r2SCAN+rVV10 gives a (11-20) slab of F$_3$K$_2$MoNaO$_3$ (R3, rhombohedral) a surface energy per unit area of 0.6 J/m^2.
r²SCAN gives a (210) slab of AgPd$_2$Zn (I4/mmm, tetragonal) a surface energy per unit area of 1.4 J/m^2.
r2SCAN+rVV10 gives a (114) slab of P$_2$SnTeZn$_2$ (I-4m2, tetragonal) a surface energy per unit area of 0.8 J/m^2.
r²SCAN gives the (100) surface of Tl2Pd2O5 (P42/mmc) a surface energy per unit area of 0.7 J/m^2.
r2SCAN+rVV10 gives a (102) slab of HfS$_3$Sn (Pnma, orthorhombic) a surface energy per unit area of 0.3 J/m^2.
GGA-PBEsol gives a (001) slab of NbReTa (I4mm, tetragonal) a surface energy per unit area of 3.4 J/m^2.
r²SCAN gives a (110) slab of H$_3$Pd$_2$ (Fdd2, orthorhombic) (remark: perhaps lowered by a distortion) a surface energy per unit area of 0.4 J/m^2.
r2SCAN+rVV10 predicts that a (100) slab of FeSSe (Pbca, orthorhombic) (non-spin-polarized) has a surface energy per unit area of 1.1 J/m^2.